Relaxed structures from a DFT study of Ge on Si's site at the Si core of the Frank partial of vacancy type in SiC (P63mc)

They can include metastable forms and reference structures, such as a clean host or a free molecule. Learned potentials proposed many of the starting structures, and made any amorphous part.

The defect in the dipole's cell (C360GeSi359, charge +2), relaxed in r2SCAN:
720
Lattice="15.9459 -19.0004 0.0069 16.0182 19.0004 0.1043 0 0 12.3107" pbc="T T T"
C 17.711 -11.627 0.038
C 15.94 -9.072 0.034
C 14.211 -6.495 0.034
Si 5.337 2.977 0.03
C 5.356 4.902 0.044
Si 21.26 -10.874 0.061
C 21.255 -8.993 0.062
Si 19.476 -8.43 0.055
Si 24.801 -8.042 0.07
C 19.489 -6.546 0.069
Si 15.996 -5.933 0.057
Si 21.243 -5.865 0.076
C 16.05 -4.064 0.085
C 21.261 -4.001 0.092
Si 12.584 -3.357 0.067
Si 17.812 -3.439 0.098
C 17.891 -1.566 0.134
C 12.736 -1.53 0.14
Si 16.156 -0.939 0.134
Si 21.36 -0.914 0.146
C 8.962 2.834 0.113
C 14.289 3.403 0.136
C 19.485 3.423 0.145
Si 10.733 3.737 0.129
Si 21.241 3.995 0.142
Si 16.031 4.055 0.134
C 10.679 5.59 0.107
Si 7.106 5.753 0.079
C 16.005 5.928 0.114
C 21.268 5.856 0.105
Si 12.456 6.37 0.109
Si 17.767 6.573 0.11
C 7.123 7.651 0.073
C 12.466 8.246 0.093
C 17.767 8.467 0.09
Si 10.66 8.678 0.086
Si 15.991 9.078 0.09
C 10.664 10.557 0.07
Si 11.04 -0.901 0.168
C 11.053 0.893 0.203
C 16.131 0.927 0.163
Si 14.399 1.544 0.162
Si 19.534 1.552 0.208
C 21.263 0.915 0.297
Si 9.252 0.999 0.275
C 8.038 -3.354 1.339
Si 7.995 -5.253 1.431
C 25.257 0.461 1.352
C 16.754 -16.744 1.523
C 13.221 -14.036 1.521
Si 15.015 -13.481 1.54
C 9.726 -11.097 1.52
Si 13.281 -10.824 1.543
C 7.947 -8.39 1.492
Si 11.522 -8.159 1.529
C 11.539 -6.279 1.534
C 6.179 -5.667 1.481
C 2.634 -2.888 1.475
Si 4.46 -2.294 1.462
Si 24.231 -1.105 1.541
C 4.409 -0.328 1.513
Si 0.748 0.333 1.496
Si 27.179 0.526 1.51
Si 2.617 2.905 1.539
C 18.597 -14.183 1.564
Si 20.378 -13.486 1.587
C 15.037 -11.567 1.557
C 20.393 -11.573 1.596
Si 18.598 -10.983 1.581
C 18.6 -9.091 1.589
C 13.271 -8.934 1.552
C 23.926 -8.751 1.608
Si 16.833 -8.454 1.579
Si 22.122 -8.303 1.604
C 16.855 -6.568 1.595
C 22.124 -6.438 1.613
Si 18.62 -5.936 1.61
Si 13.359 -5.845 1.572
Si 23.871 -5.712 1.605
C 18.659 -4.065 1.633
C 13.425 -3.996 1.606
C 23.851 -3.892 1.601
Si 15.208 -3.426 1.627
Si 20.408 -3.405 1.638
Si 9.859 -3.055 1.555
Si 25.502 -2.978 1.598
C 29.115 -2.944 1.587
C 30.879 -0.306 1.584
Si 6.139 0.409 1.567
C 6.288 2.354 1.567
C 27.352 2.52 1.58
Si 29.168 3.029 1.603
Si 8.025 3.309 1.64
Si 23.867 3.805 1.581
C 8.016 5.207 1.626
C 23.924 5.651 1.593
Si 25.744 6.007 1.611
Si 9.773 6.093 1.641
Si 15.123 6.534 1.649
Si 20.41 6.512 1.641
C 9.795 7.972 1.627
Si 7.981 8.375 1.613
C 15.121 8.42 1.632
C 20.415 8.396 1.621
Si 23.99 8.72 1.606
Si 13.329 8.938 1.629
Si 18.655 9.081 1.625
C 13.32 10.837 1.612
C 18.646 10.984 1.61
Si 11.512 11.295 1.607
Si 22.207 11.415 1.603
Si 16.861 11.635 1.609
C 11.5 13.209 1.596
C 16.848 13.56 1.595
Si 13.221 14.081 1.593
Si 18.645 14.179 1.592
Si 14.967 16.752 1.582
C 15.306 -1.561 1.669
C 20.5 -1.545 1.678
C 10.017 -1.219 1.724
Si 13.587 -0.928 1.679
Si 18.744 -0.937 1.68
C 13.576 0.915 1.704
C 18.696 0.927 1.736
Si 11.841 1.491 1.73
Si 16.963 1.561 1.706
C 11.67 3.304 1.674
C 16.891 3.437 1.677
C 22.084 3.363 1.685
Si 13.409 3.984 1.671
Si 18.638 4.058 1.679
C 13.365 5.833 1.651
C 18.635 5.934 1.652
C 8.818 -0.168 1.858
Si 22.162 1.517 1.868
C 7.45 -0.675 2.175
Si 7.22 -2.539 2.823
Si 24.474 1.275 2.836
C 14.022 -16.69 3.037
Si 8.856 -7.865 3.029
C 8.854 -5.969 2.992
Si 5.328 -4.941 3.018
C 5.37 -2.967 2.988
C 1.68 -0.315 3.036
Si 15.843 -16.087 3.06
C 15.897 -14.166 3.08
Si 17.69 -13.539 3.101
Si 12.37 -13.297 3.06
C 17.71 -11.627 3.115
C 12.379 -11.385 3.077
Si 15.935 -10.964 3.101
Si 21.26 -10.874 3.139
Si 10.634 -10.574 3.061
C 15.939 -9.073 3.112
C 21.255 -8.993 3.14
C 10.606 -8.685 3.063
Si 14.184 -8.371 3.097
Si 19.476 -8.429 3.133
Si 24.801 -8.043 3.147
C 14.211 -6.495 3.112
C 19.489 -6.545 3.147
C 24.804 -6.173 3.143
Si 15.996 -5.933 3.135
Si 10.684 -5.597 3.069
Si 26.525 -5.271 3.141
C 10.744 -3.733 3.099
Si 12.584 -3.357 3.145
Si 22.999 -3.317 3.138
C 26.497 -3.342 3.135
Si 28.157 -2.339 3.117
C 23.162 -1.421 3.111
C 28.052 -0.272 3.07
Si 3.482 0.336 3.056
Si 29.939 0.357 3.112
C 3.546 2.263 3.079
Si 5.338 2.976 3.107
C 24.686 3.094 3.1
Si 26.531 3.325 3.126
C 5.356 4.902 3.122
C 26.591 5.247 3.147
Si 23.067 6.331 3.141
C 23.072 8.206 3.144
C 10.664 10.556 3.147
C 21.308 10.853 3.144
Si 14.177 11.548 3.148
Si 19.544 11.592 3.146
C 14.152 13.489 3.133
C 19.541 13.521 3.132
Si 15.931 14.186 3.132
C 15.904 16.118 3.122
Si 17.72 16.754 3.123
Si 21.244 -5.864 3.153
C 16.05 -4.064 3.163
C 21.262 -4 3.17
Si 17.812 -3.439 3.176
C 17.89 -1.567 3.213
C 12.736 -1.53 3.217
Si 11.04 -0.901 3.245
Si 16.156 -0.939 3.212
Si 21.367 -0.913 3.222
C 16.13 0.926 3.241
Si 14.399 1.544 3.24
C 8.963 2.834 3.191
C 14.288 3.403 3.213
C 19.487 3.423 3.222
Si 10.733 3.737 3.207
Si 21.242 3.993 3.219
Si 16.031 4.055 3.212
C 10.679 5.59 3.184
Si 7.106 5.753 3.157
C 16.005 5.928 3.191
C 21.269 5.854 3.182
Si 12.456 6.37 3.186
Si 17.767 6.573 3.187
C 7.123 7.651 3.151
C 12.466 8.246 3.171
C 17.767 8.467 3.168
Si 10.66 8.678 3.164
Si 21.32 8.958 3.155
Si 15.991 9.078 3.167
C 15.977 10.982 3.151
C 11.054 0.893 3.281
Si 19.541 1.552 3.284
C 21.277 0.917 3.37
Si 9.253 0.999 3.353
C 8.038 -3.354 4.417
C 25.255 0.462 4.431
Si 7.995 -5.253 4.509
Si 4.461 -2.295 4.54
C 16.754 -16.744 4.6
C 18.597 -14.183 4.641
C 13.221 -14.036 4.599
Si 15.015 -13.482 4.618
C 15.037 -11.567 4.635
C 9.726 -11.1 4.596
Si 13.281 -10.825 4.621
C 13.271 -8.935 4.629
C 7.948 -8.39 4.57
Si 11.522 -8.159 4.607
C 11.539 -6.279 4.612
Si 13.359 -5.845 4.65
C 6.18 -5.667 4.559
Si 9.859 -3.055 4.633
C 2.635 -2.888 4.553
Si 24.233 -1.105 4.619
C 4.412 -0.328 4.591
Si 0.747 0.333 4.571
Si 27.176 0.531 4.575
C 6.289 2.353 4.645
Si 2.618 2.905 4.616
Si 20.378 -13.486 4.664
C 20.393 -11.573 4.673
Si 18.598 -10.983 4.659
C 18.6 -9.091 4.667
C 23.926 -8.752 4.686
Si 16.833 -8.454 4.657
Si 22.122 -8.303 4.682
C 16.855 -6.568 4.673
C 22.124 -6.438 4.69
Si 18.62 -5.936 4.687
Si 23.871 -5.712 4.683
C 18.66 -4.065 4.71
C 13.425 -3.996 4.684
C 23.851 -3.892 4.678
Si 15.208 -3.426 4.705
Si 20.409 -3.404 4.715
Si 25.502 -2.978 4.676
C 29.111 -2.938 4.659
C 15.305 -1.561 4.747
C 30.873 -0.305 4.657
Si 6.14 0.411 4.654
C 27.352 2.522 4.659
Si 29.169 3.03 4.681
Si 8.025 3.31 4.718
Si 23.868 3.802 4.658
Si 13.409 3.984 4.749
C 8.016 5.207 4.704
C 23.924 5.648 4.669
C 13.365 5.833 4.729
C 18.635 5.934 4.729
Si 25.745 6.002 4.687
Si 9.773 6.093 4.718
Si 15.123 6.534 4.727
Si 20.41 6.512 4.718
C 9.795 7.972 4.705
Si 7.981 8.375 4.69
C 15.121 8.42 4.71
C 20.415 8.396 4.698
Si 23.991 8.72 4.683
Si 13.329 8.937 4.706
Si 18.655 9.081 4.703
C 13.32 10.836 4.689
C 18.646 10.984 4.688
Si 11.512 11.294 4.684
Si 22.207 11.414 4.68
Si 16.861 11.634 4.687
C 11.499 13.209 4.673
C 16.849 13.56 4.673
Si 13.22 14.082 4.668
Si 18.645 14.179 4.669
Si 14.966 16.753 4.657
C 20.503 -1.544 4.754
C 10.018 -1.22 4.801
Si 13.587 -0.928 4.757
Si 18.746 -0.937 4.756
C 13.576 0.915 4.782
C 18.7 0.927 4.811
Si 11.842 1.491 4.807
Si 16.965 1.561 4.782
C 11.67 3.304 4.752
C 16.891 3.437 4.754
C 22.084 3.362 4.763
Si 18.638 4.057 4.756
C 8.821 -0.168 4.934
Si 22.165 1.517 4.949
C 7.454 -0.676 5.25
Si 7.221 -2.54 5.901
Si 24.473 1.276 5.914
C 14.022 -16.69 6.115
Si 15.843 -16.087 6.138
Si 12.37 -13.297 6.138
Si 10.634 -10.574 6.138
C 10.606 -8.685 6.14
Si 8.856 -7.865 6.106
C 8.854 -5.969 6.07
Si 10.685 -5.597 6.146
Si 5.328 -4.941 6.096
C 5.371 -2.967 6.066
C 1.68 -0.315 6.111
C 28.051 -0.272 6.132
Si 3.482 0.336 6.133
C 15.897 -14.166 6.157
Si 17.69 -13.539 6.178
C 17.71 -11.628 6.193
C 12.379 -11.385 6.155
Si 15.935 -10.964 6.179
Si 21.26 -10.874 6.217
C 15.939 -9.073 6.189
C 21.255 -8.993 6.217
Si 14.184 -8.371 6.174
Si 19.476 -8.429 6.211
Si 24.801 -8.043 6.225
C 14.211 -6.495 6.189
C 19.489 -6.545 6.225
C 24.805 -6.174 6.221
Si 15.996 -5.933 6.212
Si 21.244 -5.864 6.231
Si 26.525 -5.272 6.219
C 16.05 -4.064 6.24
C 21.262 -4 6.247
C 10.744 -3.733 6.176
Si 12.584 -3.357 6.223
Si 22.999 -3.317 6.216
C 26.497 -3.342 6.213
Si 28.157 -2.339 6.191
C 23.162 -1.421 6.189
Si 29.939 0.357 6.185
C 3.546 2.263 6.157
Si 5.338 2.976 6.185
C 24.687 3.095 6.178
Si 26.531 3.325 6.205
C 5.356 4.902 6.199
C 26.591 5.248 6.224
Si 7.106 5.753 6.234
Si 23.067 6.332 6.217
C 7.123 7.651 6.228
C 12.466 8.246 6.249
C 23.072 8.206 6.221
C 17.767 8.467 6.245
Si 10.66 8.678 6.241
Si 21.32 8.958 6.233
Si 15.991 9.078 6.245
C 10.664 10.556 6.225
C 21.308 10.853 6.222
C 15.977 10.982 6.229
Si 14.177 11.548 6.224
Si 19.544 11.592 6.224
C 14.153 13.489 6.209
C 19.542 13.521 6.21
Si 15.931 14.186 6.209
C 15.905 16.118 6.197
Si 17.72 16.754 6.199
Si 17.812 -3.439 6.253
C 17.891 -1.566 6.289
C 12.736 -1.53 6.295
Si 11.041 -0.901 6.322
Si 16.156 -0.939 6.289
Si 21.367 -0.913 6.3
C 16.132 0.926 6.318
Si 14.4 1.544 6.317
C 8.962 2.834 6.269
C 14.289 3.403 6.291
C 19.486 3.423 6.3
Si 10.733 3.737 6.284
Si 21.242 3.994 6.296
Si 16.031 4.055 6.29
C 10.679 5.59 6.262
C 16.005 5.928 6.269
C 21.268 5.855 6.259
Si 12.456 6.37 6.264
Si 17.768 6.573 6.265
C 11.054 0.893 6.358
C 21.276 0.917 6.449
Si 9.252 0.999 6.43
Si 19.541 1.553 6.361
C 8.038 -3.354 7.494
C 25.256 0.461 7.509
C 7.947 -8.389 7.647
C 6.18 -5.667 7.636
Si 7.995 -5.254 7.586
C 2.634 -2.888 7.63
Si 4.46 -2.294 7.618
Si 0.748 0.333 7.647
Si 27.179 0.526 7.641
C 16.754 -16.744 7.678
C 18.597 -14.183 7.719
C 13.221 -14.036 7.677
Si 15.015 -13.482 7.696
Si 20.378 -13.486 7.742
C 15.037 -11.567 7.713
C 9.726 -11.097 7.673
Si 18.598 -10.983 7.737
Si 13.281 -10.824 7.698
C 18.6 -9.091 7.744
C 13.271 -8.934 7.706
Si 16.833 -8.454 7.734
Si 11.522 -8.159 7.684
C 11.539 -6.279 7.689
Si 13.359 -5.845 7.727
Si 9.859 -3.055 7.71
C 29.115 -2.945 7.731
Si 24.231 -1.106 7.698
C 4.409 -0.328 7.669
C 30.88 -0.306 7.729
Si 6.139 0.41 7.729
C 6.288 2.354 7.722
C 27.352 2.52 7.738
Si 2.617 2.905 7.694
Si 23.866 3.807 7.734
C 23.924 5.652 7.745
Si 13.221 14.081 7.743
Si 18.645 14.179 7.747
Si 14.968 16.752 7.733
C 20.393 -11.573 7.751
C 23.926 -8.751 7.764
Si 22.121 -8.303 7.759
C 16.855 -6.568 7.75
C 22.124 -6.438 7.768
Si 18.62 -5.936 7.765
Si 23.871 -5.712 7.76
C 18.66 -4.065 7.788
C 13.425 -3.996 7.761
C 23.851 -3.894 7.755
Si 15.208 -3.426 7.782
Si 20.408 -3.404 7.793
Si 25.502 -2.978 7.753
C 15.306 -1.561 7.824
C 20.501 -1.544 7.831
Si 13.587 -0.928 7.834
Si 18.745 -0.937 7.834
Si 29.168 3.029 7.759
Si 8.025 3.309 7.795
C 11.67 3.304 7.83
C 16.891 3.437 7.832
C 22.082 3.366 7.84
Si 13.41 3.984 7.827
Si 18.638 4.057 7.834
C 8.016 5.207 7.781
C 13.365 5.833 7.806
C 18.636 5.934 7.807
Si 25.744 6.008 7.762
Si 9.773 6.093 7.796
Si 15.123 6.534 7.805
Si 20.41 6.512 7.796
C 9.795 7.972 7.782
Si 7.981 8.375 7.768
C 15.121 8.42 7.787
C 20.415 8.396 7.776
Si 23.99 8.72 7.76
Si 13.329 8.938 7.784
Si 18.655 9.081 7.78
C 13.32 10.836 7.767
C 18.646 10.984 7.766
Si 11.512 11.294 7.762
Si 22.207 11.415 7.758
Si 16.861 11.635 7.765
C 11.5 13.209 7.751
C 16.848 13.56 7.75
C 10.018 -1.219 7.879
C 13.576 0.915 7.859
C 18.7 0.928 7.889
Si 11.841 1.491 7.885
Si 16.965 1.561 7.86
C 8.819 -0.168 8.011
Si 22.162 1.52 8.026
C 7.452 -0.676 8.327
Si 7.221 -2.539 8.978
Si 24.456 1.286 8.977
C 8.854 -5.969 9.148
C 5.37 -2.967 9.144
C 14.019 -16.692 9.193
Si 15.842 -16.088 9.215
C 15.898 -14.166 9.235
Si 12.37 -13.293 9.215
C 12.38 -11.383 9.233
Si 10.634 -10.574 9.216
C 10.606 -8.685 9.218
Si 8.856 -7.865 9.184
Si 10.684 -5.597 9.224
Si 5.328 -4.941 9.173
C 1.677 -0.314 9.19
C 28.082 -0.306 9.162
Si 3.48 0.336 9.212
C 3.545 2.263 9.234
Si 17.69 -13.539 9.256
C 17.711 -11.627 9.27
Si 15.936 -10.963 9.256
Si 21.26 -10.874 9.294
C 15.94 -9.072 9.267
C 21.255 -8.993 9.295
Si 14.184 -8.371 9.252
Si 19.476 -8.43 9.288
Si 24.801 -8.042 9.303
C 14.211 -6.495 9.267
C 19.489 -6.546 9.302
C 24.804 -6.173 9.299
Si 15.996 -5.933 9.29
Si 21.243 -5.865 9.309
Si 26.525 -5.271 9.296
C 16.05 -4.064 9.318
C 21.261 -4.002 9.325
C 10.744 -3.733 9.254
Si 12.584 -3.357 9.3
Si 17.812 -3.439 9.331
Si 22.997 -3.32 9.291
C 26.498 -3.342 9.29
Si 28.164 -2.346 9.261
C 23.154 -1.429 9.263
Si 29.945 0.352 9.256
C 8.962 2.834 9.346
Si 5.337 2.976 9.263
C 24.685 3.101 9.252
Si 26.527 3.341 9.277
C 5.356 4.902 9.277
C 26.59 5.258 9.298
C 10.679 5.59 9.34
Si 7.106 5.753 9.312
C 16.005 5.928 9.347
C 21.269 5.856 9.337
Si 23.067 6.332 9.295
Si 12.456 6.37 9.342
Si 17.768 6.573 9.342
C 7.123 7.651 9.306
C 12.466 8.246 9.326
C 23.073 8.206 9.299
C 17.767 8.467 9.323
Si 10.66 8.678 9.319
Si 21.32 8.959 9.311
Si 15.991 9.078 9.323
C 10.664 10.557 9.303
C 21.307 10.853 9.3
C 15.977 10.982 9.306
Si 14.176 11.549 9.303
Si 19.544 11.592 9.301
C 14.151 13.491 9.287
C 19.541 13.522 9.287
Si 15.931 14.187 9.287
C 15.903 16.119 9.275
Si 17.719 16.754 9.278
C 17.891 -1.566 9.367
C 12.736 -1.53 9.373
Si 11.04 -0.901 9.4
Si 16.156 -0.939 9.367
Si 21.364 -0.914 9.377
C 11.054 0.893 9.436
C 16.131 0.926 9.395
Si 14.399 1.544 9.394
Si 19.542 1.553 9.44
C 14.289 3.403 9.369
C 19.486 3.423 9.378
Si 10.732 3.737 9.362
Si 21.241 3.995 9.374
Si 16.031 4.055 9.367
C 21.279 0.917 9.529
Si 9.252 0.999 9.507
C 8.038 -3.353 10.572
C 25.17 0.477 10.582
C 7.947 -8.389 10.725
C 6.179 -5.667 10.714
Si 7.995 -5.253 10.664
C 2.634 -2.888 10.708
Si 4.46 -2.294 10.696
C 4.409 -0.328 10.747
Si 0.745 0.333 10.726
Ge 27.167 0.523 10.731
C 16.753 -16.744 10.755
C 18.597 -14.183 10.796
C 13.225 -14.028 10.754
Si 15.017 -13.477 10.773
Si 20.378 -13.486 10.819
C 15.039 -11.564 10.791
C 20.393 -11.573 10.828
C 9.726 -11.097 10.752
Si 18.598 -10.983 10.814
Si 13.282 -10.823 10.776
C 18.6 -9.091 10.822
C 13.272 -8.934 10.784
C 23.926 -8.751 10.841
Si 16.832 -8.454 10.812
Si 22.122 -8.302 10.837
Si 11.522 -8.159 10.762
C 16.855 -6.568 10.828
C 22.124 -6.437 10.846
C 11.539 -6.279 10.767
Si 18.62 -5.936 10.843
Si 13.359 -5.845 10.805
Si 23.872 -5.71 10.838
C 13.425 -3.996 10.839
C 23.852 -3.89 10.834
Si 9.859 -3.055 10.788
Si 25.504 -2.972 10.831
C 29.11 -2.938 10.815
Si 24.21 -1.111 10.775
C 30.871 -0.306 10.812
Si 6.137 0.412 10.815
C 6.288 2.354 10.8
C 27.352 2.588 10.815
Si 2.617 2.905 10.772
Si 29.172 3.041 10.836
Si 23.867 3.804 10.813
C 23.924 5.65 10.824
Si 25.744 6.007 10.842
Si 7.981 8.375 10.846
Si 23.99 8.72 10.839
C 13.32 10.837 10.844
C 18.646 10.984 10.843
Si 11.512 11.295 10.84
Si 22.207 11.415 10.836
Si 16.861 11.635 10.842
C 11.499 13.209 10.829
C 16.848 13.56 10.828
Si 13.219 14.083 10.824
Si 18.644 14.179 10.825
Si 14.965 16.753 10.813
C 18.659 -4.065 10.865
Si 15.208 -3.426 10.86
Si 20.408 -3.405 10.87
C 15.306 -1.561 10.902
C 20.5 -1.545 10.909
Si 13.587 -0.928 10.912
Si 18.745 -0.937 10.911
C 13.576 0.915 10.937
Si 16.964 1.561 10.937
Si 8.025 3.31 10.873
C 11.67 3.304 10.907
C 16.891 3.437 10.909
C 22.082 3.365 10.919
Si 13.409 3.984 10.904
Si 18.638 4.058 10.912
C 8.016 5.207 10.859
C 13.365 5.833 10.884
C 18.635 5.934 10.885
Si 9.773 6.093 10.874
Si 15.123 6.534 10.882
Si 20.41 6.512 10.874
C 9.795 7.972 10.86
C 15.121 8.42 10.865
C 20.415 8.396 10.854
Si 13.329 8.938 10.862
Si 18.655 9.081 10.858
C 10.018 -1.219 10.957
C 18.697 0.927 10.966
Si 11.841 1.491 10.963
C 8.82 -0.168 11.09
Si 22.153 1.521 11.116
C 7.452 -0.675 11.405
Si 7.221 -2.54 12.056
Si 24.446 1.286 12.086
C 8.854 -5.969 12.225
C 5.37 -2.967 12.221
C 14.02 -16.691 12.27
Si 15.843 -16.088 12.293
C 15.898 -14.166 12.313
Si 17.69 -13.539 12.334
Si 12.371 -13.293 12.294
C 12.38 -11.383 12.31
Si 15.936 -10.963 12.335
Si 10.634 -10.574 12.294
C 10.606 -8.685 12.296
Si 14.184 -8.371 12.33
Si 8.856 -7.865 12.262
Si 10.684 -5.597 12.302
Si 5.328 -4.941 12.251
C 10.744 -3.733 12.332
C 23.153 -1.423 12.347
C 1.676 -0.314 12.268
Si 3.479 0.336 12.289
C 3.545 2.263 12.312
C 24.686 3.102 12.335
C 24.804 -6.173 12.376
Si 26.525 -5.271 12.374
Si 22.997 -3.318 12.372
C 26.498 -3.342 12.369
Si 28.163 -2.346 12.358
C 28.083 -0.306 12.352
Si 29.947 0.352 12.351
Si 26.527 3.341 12.365
C 26.59 5.258 12.383
Si 23.067 6.331 12.374
C 23.073 8.206 12.377
Si 21.32 8.958 12.388
C 21.307 10.853 12.377
C 15.977 10.982 12.384
Si 14.176 11.549 12.38
Si 19.544 11.592 12.379
C 14.151 13.491 12.366
C 19.541 13.522 12.365
Si 15.93 14.187 12.365
C 15.903 16.119 12.354
Si 17.719 16.754 12.356
